First-principles data

Crystal, Symmetry, System, Method, Remark, Computed energy band gap [eV]
Rb3K3TeS2Se3, R3, -, HISS, -, 2.21
ScInW2N6, Pm, "-3% biaxial strain in the (100) plane, other dimensions held", vdW-DF3-opt2, -, 1.40
MgZnSi2Sb4, I-4, -, TASK, -, 1.25
In6AlAs6Sb, R3m, at 2 GPa, LDA, -, 0.00
Sn3WSSe7, Pm, -, HISS, -, 0.00
Mo8FeW, P-1, -, BEEF-vdW, not the ground state, 0.00
TlCu3O2, P2, P = 10 GPa, WC, -, 0.00
BaAsF, Cmcm, (001) in-plane biaxial strain of -2%, HSEsol+SOC, -, 0.00